Compound, Theory, Remark, per-path rate constant for hopping in the lowest-barrier direction at 25 °C [s⁻¹], per-path rate constant for hopping in the lowest-barrier direction at 100 °C [s⁻¹], per-path rate constant for hopping in the lowest-barrier direction at 250 °C [s⁻¹], per-path rate constant for hopping in the lowest-barrier direction at 400 °C [s⁻¹]
single ruthenium adatom on Cu(111) whose surface layer is a quarter Bi, transition-state theory on RPBE with r2SCAN+rVV10's prefactor, "not checked against measurements; the adatom is metastable, as it's lower once it enters or rearranges the surface; the saddle is unconfirmed; functionals disagree on its spin; the added element's arrangement is assumed", 760, 62000, 9.5e+06, 1.5e+08